Calculations on Cd substituting for In (next to 1 In and 3 Se) in In2GaSe3 [C2/m] (1 in 12) with HSE06+D3(BJ) (remark: doubtful: it includes the strain energy of another functional's geometry) yield a substitution energy of 1.23 eV. Calculations on Cd$_6$MgS$_6$Se$_2$Zn [Fmm2] with LDA yield a formation energy referenced to the Pmm2 phases of Cd$_3$ZnS$_3$Se and Cd$_3$MgS$_3$Se of -1.614 meV per atom. Calculations on MoPt$_2$S$_{12}$Sn$_2$W [C2] with rev-vdW-DF2 yield a volume per atom of 21.1 Å³/atom. With r²SCAN+SOC, we obtain for an AgAlZr(10$\bar{1}$0) slab [P$\bar{6}$2m] (17.6-Å-thick slab) a work function of 3.70 eV. Calculations on Ge$_3$HfN$_8$Si$_2$ [R3m] with HISS yield a calculated widest gap in the density of states around E$_F$ of 3.554 eV and a calculated occupied-unoccupied gap of 3.554 eV. Calculations on a strontium iron niobate(010) slab [P2$_1$/c] (5.6-Å-thick slab) with PBEsol (remark: not the ground state) yield an ionization potential (IP) of 3.40 eV. With vdW-DF2, we obtain for Co$_2$MnNi$_{12}$ [C2/m] a formation energy of 0.00 eV/atom. Calculations on Fe incorporated on the Cu sublattice (Fe$_{\mathrm{Cu}}$) (4-fold site) in Al$_2$Cu$_9$Sr$_3$ [C2/m] (sublattice concentration 1/18) with r²SCAN+rVV10 (remark: doubtful) yield a net spin magnetic moment per cell of 2.186 μ_B.